Calculated properties

Compound; Symmetry; System; Functional; Remark; Lowest principal value of the elastic dipole difference, saddle point minus orientation-averaged ground state (positive = expansive) [eV]; ΔP_2 (ΔP_1 ≤ ΔP_2 ≤ ΔP_3), principal values of the saddle-point elastic dipole minus the orientation-averaged ground-state dipole, positive = expansive [eV]; Maximum eigenvalue of the elastic dipole difference P_saddle − ⟨P_gs⟩, with ⟨ ⟩ the average over orientations (positive = expansive) [eV]
3C-SiC; F-43m; B migration by the interstitial mechanism, path: the lowest for long-range travel, charge +3; PBEsol; not checked against measurements; -3.6; 3.5; 17.8